Computed values

orthorhombic RbCuZrSe₂S (No. 63) by r2SCAN meta-GGA -> n(Rb 4p) per atom summed over filled states 6.0, DOS-weighted average of E − E_VBM over occupied Rb 4p states -11.36 eV, n(Cu 3d) per atom summed over filled states 9.7, DOS-weighted average of E − E_VBM over occupied Cu 3d states -2.38 eV, n(Zr 4d) per atom summed over filled states 2.7, n(Se 4p) per atom summed over filled states 4.8
tetragonal Ba₂Mg₃GaGe₄ (No. 115) by r2SCAN meta-GGA -> n(Ba 5p) per atom summed over filled states 6.0, normalized first moment of the occupied Ba 5p projected density of states about EF -13.85 eV, n(Ga 4s) per atom summed over filled states 1.3, normalized first moment of the occupied Ga 4s projected density of states about EF -6.56 eV, n(Ga 4p) per atom summed over filled states 2.2, normalized first moment of the occupied Ga 4p projected density of states about EF -3.96 eV
tetragonal SrLa₂GeN (No. 123) by r2SCAN+rVV10 -> n(Ge 4p) per atom summed over filled states 3.4, normalized first moment of the occupied Ge 4p projected density of states about EF -1.86 eV, n(N 2p) per atom summed over filled states 4.1, normalized first moment of the occupied N 2p projected density of states about EF -3.19 eV
HgP15 (P-1) by r2SCAN+rVV10 -> n(Hg 5d) per atom summed over filled states 9.9, DOS-weighted average of E − E_VBM over occupied Hg 5d states -7.01 eV, n(P 3p) per atom summed over filled states 3.3, DOS-weighted average of E − E_VBM over occupied P 3p states -4.87 eV
orthorhombic NbMnNiIr (No. 47) by r2SCAN meta-GGA -> n(Ir 5d) per atom summed over filled states 8.0, normalized first moment of the occupied Ir 5d projected density of states about EF -3.56 eV
triclinic Ag₃Mn(PO₄)₂ (No. 2) by r2SCAN+U -> n(O 2p) per atom summed over filled states 5.1, DOS-weighted average of E − E_VBM over occupied O 2p states -3.99 eV
monoclinic C₁₀H₁₂IN₅O₃ (No. 4) by r2SCAN+rVV10 -> n(N 2p) per atom summed over filled states 3.5, DOS-weighted average of E − E_VBM over occupied N 2p states -4.57 eV, n(I 5p) per atom summed over filled states 4.8, DOS-weighted average of E − E_VBM over occupied I 5p states -1.81 eV
tetragonal Sr₂CaZn₄Ga₃ (No. 115) by r2SCAN meta-GGA -> n(Zn 3d) per atom summed over filled states 10, normalized first moment of the occupied Zn 3d projected density of states about EF -7.42 eV, n(Ga 4s) per atom summed over filled states 1.6, normalized first moment of the occupied Ga 4s projected density of states about EF -6.08 eV, n(Ga 4p) per atom summed over filled states 3.4, normalized first moment of the occupied Ga 4p projected density of states about EF -2.00 eV
monoclinic BaCuIrO₆ (No. 5) by r2SCAN meta-GGA -> n(O 2p) per atom summed over filled states 4.9, DOS-weighted average of E − E_VBM over occupied O 2p states -3.14 eV
triclinic In₃TaO₇ (No. 2) by r2SCAN meta-GGA -> n(O 2p) per atom summed over filled states 4.9, DOS-weighted average of E − E_VBM over occupied O 2p states -2.23 eV
CsRb3O2 (Pn-3m) by r2SCAN+rVV10 -> n(Cs 5p) per atom summed over filled states 5.9, DOS-weighted average of E − E_VBM over occupied Cs 5p states -8.34 eV, n(Rb 4p) per atom summed over filled states 6.0, DOS-weighted average of E − E_VBM over occupied Rb 4p states -11.38 eV, n(O 2p) per atom summed over filled states 5.4, DOS-weighted average of E − E_VBM over occupied O 2p states -0.43 eV
tetragonal La₂NiRh₄Sn₃ (No. 115) by r2SCAN meta-GGA -> n(La 5d) per atom summed over filled states 2.0, normalized first moment of the occupied La 5d projected density of states about EF -2.41 eV, n(La 4f) per atom summed over filled states 0.2, normalized first moment of the occupied La 4f projected density of states about EF -1.73 eV, n(Ni 3d) per atom summed over filled states 8.8, normalized first moment of the occupied Ni 3d projected density of states about EF -1.50 eV
monoclinic CuAsTe (No. 12) by r2SCAN meta-GGA -> n(Cu 3d) per atom summed over filled states 9.7, normalized first moment of the occupied Cu 3d projected density of states about EF -2.91 eV, n(As 4s) per atom summed over filled states 1.8, normalized first moment of the occupied As 4s projected density of states about EF -10.31 eV, n(As 4p) per atom summed over filled states 3.4, normalized first moment of the occupied As 4p projected density of states about EF -2.88 eV
cubic Ca₃Pt₄Ga₄ (No. 217) by r2SCAN meta-GGA -> n(Pt 5d) per atom summed over filled states 9.1, normalized first moment of the occupied Pt 5d projected density of states about EF -3.62 eV, n(Ga 4s) per atom summed over filled states 1.4, normalized first moment of the occupied Ga 4s projected density of states about EF -6.67 eV, n(Ga 4p) per atom summed over filled states 2.5, normalized first moment of the occupied Ga 4p projected density of states about EF -2.99 eV
cubic La₂CuIn (No. 225) by r2SCAN meta-GGA -> n(La 5d) per atom summed over filled states 2.1, normalized first moment of the occupied La 5d projected density of states about EF -1.74 eV, n(La 4f) per atom summed over filled states 0.1, normalized first moment of the occupied La 4f projected density of states about EF -1.06 eV, n(Cu 3d) per atom summed over filled states 9.7, normalized first moment of the occupied Cu 3d projected density of states about EF -2.58 eV
monoclinic LaScMg₄ (No. 8) by r2SCAN meta-GGA -> n(La 5d) per atom summed over filled states 3.2, normalized first moment of the occupied La 5d projected density of states about EF -1.19 eV, n(La 4f) per atom summed over filled states 0.1, normalized first moment of the occupied La 4f projected density of states about EF -0.69 eV, n(Sc 3d) per atom summed over filled states 1.9, normalized first moment of the occupied Sc 3d projected density of states about EF -0.86 eV
orthorhombic Nd₃InS₆ (No. 58) by r2SCAN meta-GGA -> n(Nd 5d) per atom summed over filled states 1.8, n(In 5s) per atom summed over filled states 0.9, DOS-weighted average of E − E_VBM over occupied In 5s states -5.99 eV, n(In 5p) per atom summed over filled states 1.5, n(S 3p) per atom summed over filled states 4.7, DOS-weighted average of E − E_VBM over occupied S 3p states -2.00 eV
monoclinic LiSrRu₂O₈ (No. 12) by r2SCAN meta-GGA -> n(Ru 4d) per atom summed over filled states 5.3, normalized first moment of the occupied Ru 4d projected density of states about EF -6.48 eV, n(O 2p) per atom summed over filled states 4.8, normalized first moment of the occupied O 2p projected density of states about EF -4.15 eV
orthorhombic RuCuZn₆ (No. 65) by r2SCAN meta-GGA -> n(Ru 4d) per atom summed over filled states 8.1, normalized first moment of the occupied Ru 4d projected density of states about EF -2.17 eV, n(Cu 3d) per atom summed over filled states 9.8, normalized first moment of the occupied Cu 3d projected density of states about EF -3.52 eV, n(Zn 3d) per atom summed over filled states 10, normalized first moment of the occupied Zn 3d projected density of states about EF -7.82 eV
rhombohedral SrAl₂Sb₂O₇ (No. 155) by r2SCAN meta-GGA -> n(Al 3p) per atom summed over filled states 0.7, DOS-weighted average of E − E_VBM over occupied Al 3p states -3.51 eV, n(Sb 5s) per atom summed over filled states 1.4, DOS-weighted average of E − E_VBM over occupied Sb 5s states -5.75 eV, n(Sb 5p) per atom summed over filled states 1.6, DOS-weighted average of E − E_VBM over occupied Sb 5p states -3.14 eV
tetragonal ScRh₂Ge (No. 139) by r2SCAN meta-GGA -> n(Ge 4p) per atom summed over filled states 2.9, normalized first moment of the occupied Ge 4p projected density of states about EF -4.29 eV
trigonal La₂PtAl₆ (No. 164) by r2SCAN meta-GGA -> n(La 5d) per atom summed over filled states 2.5, normalized first moment of the occupied La 5d projected density of states about EF -2.31 eV, n(La 4f) per atom summed over filled states 0.2, normalized first moment of the occupied La 4f projected density of states about EF -1.38 eV, n(Pt 5d) per atom summed over filled states 9.0, normalized first moment of the occupied Pt 5d projected density of states about EF -4.03 eV
monoclinic Tl₃Mn₂ZrSe₆ (No. 12) by r2SCAN+rVV10 -> n(Se 4p) per atom summed over filled states 4.7, normalized first moment of the occupied Se 4p projected density of states about EF -2.81 eV
Ba2In2Ge (C2/m) by r2SCAN meta-GGA -> n(Ba 5p) per atom summed over filled states 6.0, normalized first moment of the occupied Ba 5p projected density of states about EF -14.11 eV, n(In 5s) per atom summed over filled states 1.4, normalized first moment of the occupied In 5s projected density of states about EF -5.37 eV, n(In 5p) per atom summed over filled states 2.5, normalized first moment of the occupied In 5p projected density of states about EF -1.93 eV
LaNb2Al4 (I4/mmm) by r2SCAN meta-GGA -> n(Al 3p) per atom summed over filled states 2.1, normalized first moment of the occupied Al 3p projected density of states about EF -2.68 eV
C3H8NaO6P (P21/c) by r2SCAN+rVV10 -> n(O 2p) per atom summed over filled states 4.9, DOS-weighted average of E − E_VBM over occupied O 2p states -3.40 eV
orthorhombic Ca₅Sn (No. 65) by r2SCAN meta-GGA -> n(Sn 5s) per atom summed over filled states 1.8, normalized first moment of the occupied Sn 5s projected density of states about EF -7.00 eV, n(Sn 5p) per atom summed over filled states 4.5, normalized first moment of the occupied Sn 5p projected density of states about EF -1.64 eV
orthorhombic MoCo₂Rh (No. 63) by r2SCAN meta-GGA -> n(Mo 4d) per atom summed over filled states 5.3, normalized first moment of the occupied Mo 4d projected density of states about EF -3.22 eV, n(Co 3d) per atom summed over filled states 7.7, normalized first moment of the occupied Co 3d projected density of states about EF -2.36 eV, n(Rh 4d) per atom summed over filled states 8.2, normalized first moment of the occupied Rh 4d projected density of states about EF -3.36 eV
trigonal BaLaAu₂Zn₂ (No. 164) by r2SCAN meta-GGA -> n(Au 5d) per atom summed over filled states 9.7, normalized first moment of the occupied Au 5d projected density of states about EF -4.85 eV, n(Zn 3d) per atom summed over filled states 10, normalized first moment of the occupied Zn 3d projected density of states about EF -7.54 eV
orthorhombic W₃Rh₂Ir₃ (No. 71) by r2SCAN meta-GGA -> n(W 5d) per atom summed over filled states 4.8, normalized first moment of the occupied W 5d projected density of states about EF -3.40 eV, n(Rh 4d) per atom summed over filled states 8.2, normalized first moment of the occupied Rh 4d projected density of states about EF -3.30 eV, n(Ir 5d) per atom summed over filled states 7.8, normalized first moment of the occupied Ir 5d projected density of states about EF -3.75 eV
tetragonal NH₄AlI₄ (No. 88) by r2SCAN+rVV10 -> n(N 2p) per atom summed over filled states 4.2, DOS-weighted average of E − E_VBM over occupied N 2p states -8.91 eV, n(H 1s) per atom summed over filled states 0.5, DOS-weighted average of E − E_VBM over occupied H 1s states -8.91 eV, n(Al 3p) per atom summed over filled states 1.7, DOS-weighted average of E − E_VBM over occupied Al 3p states -5.26 eV
triclinic Ho₃AuO₆ (No. 2) by r2SCAN meta-GGA -> n(Ho 5d) per atom summed over filled states 1.2, DOS-weighted average of E − E_VBM over occupied Ho 5d states -2.64 eV, n(Au 5d) per atom summed over filled states 8.8, DOS-weighted average of E − E_VBM over occupied Au 5d states -3.85 eV, n(O 2p) per atom summed over filled states 4.9, DOS-weighted average of E − E_VBM over occupied O 2p states -2.11 eV